Simulation summary

crystal  symmetry  system  theory  largest lasting magnetic moment of any d shell in the paramagnetic regime [Bohr magnetons]  largest instantaneous d-shell magnetic moment [Bohr magnetons]
ordered Hf₀.₅Ti₀.₅Br₃  No. 162  +4.5% biaxial strain in the (11-20) plane, other dimensions held  PBEsol+DMFT  1.768  2.022